| Formula | Symmetry | Case | Theory | Remark | Work function change relative to the clean surface [eV] |
|---|---|---|---|---|---|
| Cu | Fm-3m | atomic iodine adsorbed on the (100) surface, surface: vicinal (9 -1 1), unreconstructed, step direction: [011], terrace width: 11.4 Å, coverage: 1 I per 7.6 Å of step, site: terrace center, Cu neighbors: 4 (terrace) | PBEsol | converged only to about 0.04 eV | -0.18 |
| Pt | Fm-3m | solute element Co at the (111)-oriented free surface, unreconstructed vicinal (332) surface, close-packed B-type steps (triangular microfacet), terrace width 12.8 Å, Co adatom in an fcc hollow site on the terrace, one per 8.3 Å of step length | PBEsol | converged only to about 0.04 eV | -0.59 |
| W | Im-3m | solute element Si at the (110)-oriented free surface, (5 4 -1) vicinal slab, no reconstruction, steps ∥ [1-11], terraces 11.6 Å across, 1 step-bound Si adatom/8.2 Å of step | PBEsol | converged only to about 0.04 eV | 0.09 |